## reaction Ru(dmbd)(CO)* → Ru(dmbd)* + CO* on Ru(10-11), dmbd: 2,3-dimethylbutadiene
r²SCAN+rVV10//rev-vdW-DF2 results
remark: the same calculation in rev-vdW-DF2 missed its lab check
ETS − EIS, with the adsorbed reactant as initial state: 0.45 eV

## the reaction Mo(PF2)(PF3)2* → Mo(PF3)2* + PF2* on Mo(110)
rev-vdW-DF2 results
remark: this method missed its lab check
ETS − EIS, with the adsorbed reactant as initial state: 0.47 eV